DFT results

Mn2Pt5Ge (manganese platinum germanide) (space group Pbam) by r2SCAN+rVV10 => volume 14.8 Å³/atom
AlNb3N4 (aluminum niobium nitride) (space group Pm-3m), wavelength: 800, thickness: 10 by PBEsol => yellowness b* 15, chroma C* 16, share of sunlight that a flat surface absorbs 15 %, transmittance of daylight through a film 10 nm thick 48 %, width of the hyperbolic range of photon energy 0.00 eV, contrast of the reflectance between polarisations at 800 nm 0 points
TiOBr (space group Pmmn) by r²SCAN => least plasma energy over polarisations 0.24 eV, ratio of the second-greatest to the greatest of the three principal plasma energies 0.47, share of sunlight that a flat surface absorbs 61 %, transmittance of daylight through a film 10 nm thick 76 %, plasmonic quality −ε1/ε2 at 633 nm 0.00, reflectance at 633 nm 48 %
Mg3TeO6 (space group R-3) by G0W0 with spin-orbit coupling => calculated band gap 6.49 eV
(100)-oriented Y4AsS3 surface (space group I4/mmm) by r²SCAN => surface energy 0.70 J/m2
LiCu5I6 (space group P3m1) by r2SCAN with independent particles and HSE06's gap, at long wavelengths => long-wave birefringence by independent particles 0.034, long-wave refractive index by independent particles 2.22
Cu3PS4 (space group Pmn21) by r2SCAN+D4 => calculated band gap 1.42 eV
Cu2ZnSiTe2Se2 (space group P1) by HSE06 => calculated band gap 1.72 eV
CdSn2As2 (cadmium tin arsenide) (space group R-3m), (10-11) facet by r2SCAN+rVV10 => work function 4.68 eV
chalcopyrite CuAlTe2 by r2SCAN with the gap of HSE06, with independent particles => film's extinction coefficient k at 365 nm 1.00, film's refractive index n at 365 nm 3.86
Gd2Mn2Si2C (space group C2/m) by r²SCAN (remark: the magnetic order is undecided) => largest atomic moment 7.00 μB, magnetisation 1.39 T, size of the spin polarisation at Fermi level 24 %, lead of parallel spins over the best other order -84 meV per magnetic atom
CuAl3As2Se2 (space group P-4m2) by Slack's formula on r2SCAN's elastic constants => lattice thermal conductivity at 300 K by Slack's formula 6.1 W/(m K)
wolframite-type InNbO4 by HSE06 => net magnetic moment 0.00 μB/atom
Nb6InSb (niobium indium antimonide) (space group Pm-3), (100) facet by r²SCAN => surface energy 2.07 J/m2
Sc6VO12 (scandium vanadium oxide) (space group R-3) by r²SCAN => largest atomic moment 0.11 μB, magnetisation 0.06 T, size of the spin polarisation at Fermi level 91 %, lead of parallel spins over the best other order 29 meV per magnetic atom
hexagonal Bi2Ge2Te5 by vdW-DF-cx => volume 30.4 Å³/atom
TlLuS2 (thallium lutetium sulfide) (space group R-3m) by G0W0 with spin-orbit coupling => calculated band gap 1.90 eV
In3SnI5 (indium tin iodide) (space group P212121) by HSE06 => least vertical distance from the electrons' band to the next, near its edge, in HSE06, up to 5 eV 0.03 eV
intermetallic CrAl3 (space group Pm-3m) by r²SCAN => volume 14.8 Å³/atom
stannite-type Cu2ZnGeS4, temperature: 300, mass of: S, mass: 127.6 by Boltzmann equation in r2SCAN, with S's mass set to 127.6 => mean lattice thermal conductivity at 300 K by the Boltzmann equation in r2SCAN, with one element's mass changed 8.76 W/(m K), lattice thermal conductivity in its best direction at 300 K by the Boltzmann equation in r2SCAN, with one element's mass changed 9.31 W/(m K), lattice thermal conductivity in its worst direction at 300 K by the Boltzmann equation in r2SCAN, with one element's mass changed 7.68 W/(m K), ratio of the best direction's lattice thermal conductivity to the worst's at 300 K by the Boltzmann equation in r2SCAN, with one element's mass changed 1.21, mean lattice thermal conductivity with one isotope of each element at 300 K by the Boltzmann equation in r2SCAN, with one element's mass changed 8.89 W/(m K), mean width of the phonons, as a share of their frequency, at 300 K by the Boltzmann equation in r2SCAN, with one element's mass changed 1.35 %
intermetallic MnGa2 (space group P4/mmm) by r²SCAN => bulk modulus 78 GPa
Ba2GdRuO6 (barium gadolinium ruthenium oxide) (space group Fm-3m) by r²SCAN => density 7.04 g/cm³, energy above competing phases -64 meV/atom, cohesive energy 5.85 eV/atom
Sc5Pt3 (space group P63/mcm) by r2SCAN+rVV10 => formation energy -1.07 eV/atom
K3DyAs2S8 (space group C2/c) by the Bethe-Salpeter equation for an X-ray absorption spectrum (on r2SCAN's bands) (remark: at one of S's 4 sites) => cross-section at the first peak of the S K edge by the Bethe-Salpeter equation 0.25 Mb
Ni2N (space group P4/mmm) by r²SCAN => phonon-limited resistivity at 300 K along the best direction in r2SCAN, with any correction for spin-orbit coupling 22.68 μΩ cm
YGe2 (space group Cmmm) by r²SCAN => phonon-limited resistivity at 300 K along the best direction in r2SCAN, with any correction for spin-orbit coupling 44.30 μΩ cm
intermetallic Ca2La (space group Cmcm) by r²SCAN => bulk modulus 20 GPa
intermetallic Os2TaAl (space group Fm-3m) by r2SCAN, with independent particles => film's extinction coefficient k at 365 nm 3.10, film's refractive index n at 365 nm 5.51
HgP (mercury phosphide) (space group Pa-3) by r²SCAN => shear modulus 16 GPa, Young's modulus 44 GPa
CaMg4Zn2 (space group P42/mnm) by r²SCAN => volume 22.3 Å³/atom
Mg2InPN4 (space group Pmn21) by Boltzmann equation in r2SCAN => share of the lattice thermal conductivity that is tunnelling between modes at 300 K by the Boltzmann equation in r2SCAN 0.59 %, ratio of the best direction's lattice thermal conductivity to the worst's at 300 K by the Boltzmann equation in r2SCAN 1.32, lattice thermal conductivity in its worst direction at 300 K by the Boltzmann equation in r2SCAN 25.26 W/(m K), mean width of the phonons, as a share of their frequency, at 300 K by the Boltzmann equation in r2SCAN 0.57 %, mean lattice thermal conductivity in r2SCAN at 300 K 30.2 W/(m K)
Ag2CdSiTe2Se2 (space group C2) by r²SCAN => density 5.62 g/cm³, energy above competing phases 54 meV/atom, cohesive energy 2.96 eV/atom